## monoclinic LuNbO4 (C2/m, No. 12), (001) slab, 13.5 Å thick layer
r²SCAN results
surface energy per unit area: 1.13 J m⁻²

## tetragonal NiAl2 (I4/mmm, No. 139), (100) slab, 10.0 Å thick layer
mBEEF results
remark: doubtful: it includes the strain energy of another functional's geometry
surface energy per unit area: 1.65 J m⁻²

## tetragonal ScAl2Si (I-4m2, No. 119), (100) slab, 5.8 Å thick layer
r2SCAN+D3(BJ) results
surface energy per unit area: 1.56 J m⁻²

## hexagonal RbAlPH (P63mc, No. 186), (11-20) slab, 5.9 Å thick layer
HSE03 results
remark: doubtful: it includes the strain energy of another functional's geometry
surface energy per unit area: 0.51 J m⁻²